Computed values

A dilute Lu solute in HfTiC2 [R-3m] was studied in r²SCAN, where its heat of solution of Lu equals -0.62 eV, its heat of solution of Lu at saturation equals 0.40 eV and its change of volume by one atom of Lu equals 2.6 Å³.